Task: estimate the r2SCAN+rVV10//rev-vdW-DF2 result for the reaction Rh(C2H4)2(acac)* → Rh(C2H4)(acac)* + C2H4* on Rh(211) precovered with 7.3 CO per nm² (1.78 nm² cell, acac: acetylacetonate) (remark: the same calculation in rev-vdW-DF2 missed its lab check on clean surfaces' barriers; the barrier may be far too high, as the path may not begin at the reactant's lowest pose; a lower path may have been missed; DFT didn't follow the whole path; the slab's lower magnetic state isn't used).
Answer: Ea from the adsorbed reactant 1.06 eV and transition-state energy referenced to the vapor-phase reactant -1.05 eV

Task: estimate the rev-vdW-DF2 result for the reaction Me-amd* → CH3NC(CH3)NCH2* + H* on Co/Si-terminated CoSi2(110) (Me-amd: N,N'-dimethylacetamidinate) (remark: this method missed its lab check).
Answer: Ea from the adsorbed reactant 0.96 eV

Q: What does rev-vdW-DF2 give for Ni(CH2CHCH2)2(ads) → Ni(CH2CHCH2)(CH2CHCH)(ads) + H(ads) on NiSi(010) (Ni/Si termination, b < a < c) (remark: this method missed its lab check)?
A: The Ea from the adsorbed reactant is 1.05 eV and the transition-state energy referenced to the vapor-phase reactant is -2.38 eV.

Q: What does rev-vdW-DF2 give for the reaction chd* → cyclo[CH2CHCHCHCHCH]* + H* on Ru(0001) precovered with 5.9 Cl per nm² (1.02 nm² cell, chd: 1,3-cyclohexadiene) (remark: this method missed its lab check on clean surfaces' barriers)?
A: The Ea from the adsorbed reactant is 0.18 eV, the reverse activation energy relative to the separately adsorbed products is 0.56 eV and the ΔETS relative to the clean surface (gas-phase reference for both) is 1.47 eV.

Q: What does r2SCAN+rVV10//rev-vdW-DF2 give for Al(C2H5)3F(ads) → Al(C2H5)2F(ads) + C2H5(ads) on mixed-terminated (Al/Ru) RuAl(110) (remark: the same calculation in rev-vdW-DF2 missed its lab check; a bond is so stretched that an adsorbate may be little more than its pieces; the slab's lower magnetic state isn't used)?
A: The Ea from the adsorbed reactant is 0.03 eV.

Q: What does RPBE//rev-vdW-DF2 give for the reaction MoBr4* → MoBr3* + Br* on Mo(110) precovered with 10.7 CO per nm² (1.12 nm² cell) (remark: it may split as it lands; a ligand has nearly left the adsorbed molecule; the reactant is unbound in this method, so this means little)?
A: The Ea from the adsorbed reactant is 0.36 eV.

Task: estimate the rev-vdW-DF2 result for SiH2I2* → SiH2I* + I* on Si-terminated NiSi2(111) with 6.1 I nm⁻² preadsorbed (supercell area of 1.15 nm²) (remark: this method missed its lab check on clean surfaces' barriers).
Answer: Ea from the adsorbed reactant 0.73 eV, reverse activation energy relative to the separately adsorbed products 0.70 eV and transition-state energy referenced to the vapor-phase reactant 0.22 eV

Q: What does optB88-vdW//rev-vdW-DF2 give for the fragmentation of surface-bound Al(CH3)3 into Al(CH3)2 and CH3 adsorbates on Al-terminated Al3Ta(110) after preadsorption of 7.2 × 10¹⁴ Br atoms/cm² (supercell area of 1.4 nm²) (remark: the same calculation in rev-vdW-DF2 missed its lab check on clean surfaces' barriers; the surface itself rearranges; the layer rearranges into a lower form than its reference; the layer has a lower arrangement that the search missed; counts from the reactant's rearranged layer; may include a further rebuilding of the surface)?
A: The Ea from the adsorbed reactant is 0.48 eV.

Q: What does RPBE//rev-vdW-DF2 give for the reaction MoH2(cyclo[CCHCHCHCH])(Cp)* → MoH2(Cp)* + cyclo[CCHCHCHCH]* on Si-terminated hexagonal MoSi2(10-11)?
A: The Ea from the adsorbed reactant is 0.19 eV.

Task: estimate the rev-vdW-DF2 result for splitting of chemisorbed CH3 into adsorbed CH2 and a hydrogen adatom on Al-terminated NiAl(100) (remark: this method missed its lab check).
Answer: Ea from the adsorbed reactant 1.30 eV

Q: What does r2SCAN+rVV10//rev-vdW-DF2 give for Hf(NH)Br3(a) → Hf(NH)Br2(a) + Br(a) on HfN(100)-Hf/N (remark: the same calculation in rev-vdW-DF2 missed its lab check)?
A: The Ea from the adsorbed reactant is 0.75 eV.

Q: What does optB88-vdW//rev-vdW-DF2 give for the Al(C2H5)(CH3)* → Al(CH3)* + C2H5* step on Al-terminated D0₂₃ ZrAl3(110) (remark: the same calculation in rev-vdW-DF2 missed its lab check; the top lies below the separated reactants or products)?
A: The Ea from the adsorbed reactant is -0.01 eV.

Task: estimate the RPBE//rev-vdW-DF2 result for the reaction HCHO* → CH2* + O* on Ir(100).
Answer: Ea from the adsorbed reactant 0.75 eV and transition-state energy referenced to the vapor-phase reactant 0.14 eV

Task: estimate the r2SCAN+rVV10//rev-vdW-DF2 result for the reaction Ru(cyclo[CH2CHCHCHCHCH])* → Ru* + cyclo[CH2CHCHCHCHCH]* on Ru/Si-terminated CsCl-type RuSi(110) precovered with 14.4 Si per nm² (supercell area of 0.97 nm²) (remark: the same calculation in rev-vdW-DF2 missed its lab check on clean surfaces' barriers; only an estimate, as no saddle converged).
Answer: Ea from the adsorbed reactant 2.46 eV, reverse activation energy relative to the separately adsorbed products 2.42 eV and ΔETS relative to the clean surface (gas-phase reference for both) -0.51 eV

Task: estimate the r2SCAN+rVV10//rev-vdW-DF2 result for the reaction SiFCH3* → CH3* + SiF* on Si-terminated ZrSi2(021) (axes c < a < b) (remark: the same calculation in rev-vdW-DF2 missed its lab check).
Answer: Ea from the adsorbed reactant 1.42 eV

Task: estimate the optB88-vdW//rev-vdW-DF2 result for the elementary step *Al(N(CH3)2)F → *Al(N(CH3)2) + *F on the Al termination of Ni2Al3(10-11) (remark: the same calculation in rev-vdW-DF2 missed its lab check).
Answer: Ea from the adsorbed reactant 0.65 eV

Q: What does RPBE//rev-vdW-DF2 give for the reaction Ti(CH3)2Cp2* → Ti(cyclo[CCHCHCHCH])(CH3)2(Cp)* + H* on Si-terminated C54-TiSi2(111) precovered with 8.8 Si per nm² (1.82 nm² cell) (remark: a pose with a barely broken bond is lower; an adsorbed state may be short-lived; the search may have missed a lower arrangement of the layer; the reactant is unbound in this method, so this means little)?
A: The Ea from the adsorbed reactant is 1.14 eV.

Q: What does optB88-vdW//rev-vdW-DF2 give for Nb(CH3)* dissociation to Nb* + CH3* on the Si-terminated (10-12) surface of NbSi2 with a precoverage of 9.8 Si per nm² (supercell area of 1.53 nm²) (remark: the same calculation in rev-vdW-DF2 missed its lab check on clean surfaces' barriers; the surface itself rearranges)?
A: The Ea from the adsorbed reactant is 0.57 eV and the reverse activation energy relative to the separately adsorbed products is 1.33 eV.

Q: What does r2SCAN+rVV10//rev-vdW-DF2 give for AlH(CH3)2Cl(ads) → Al(CH3)2Cl(ads) + H(ads) on Al/Cu-terminated η2-CuAl(001) in the b < c < a axis setting (remark: the same calculation in rev-vdW-DF2 missed its lab check)?
A: The Ea from the adsorbed reactant is 0.60 eV.